Calculations on the Zr–O bond-breaking reaction of the ZrO2 model cluster Zr(OH)3-OZr(OH)3 with HO2⁻ (O–O bond retained) in water (1 M etchant, 3 more waters treated explicitly, bond from the metal to the incoming group forms first) with B3LYP-D4/C-PCM (remark: this method missed its lab check; the metal has fewer neighbors than in many solids, so may react far more easily than its film; the metal may hold too few waters; ωB97M-V's barriers on metals are below measured ones; forms with a further bridge, which can be much lower, were left out) yield an increase in Gibbs energy at 25 °C across the pair of points setting the barrier in ωB97M-V of 50.2 kJ mol⁻¹.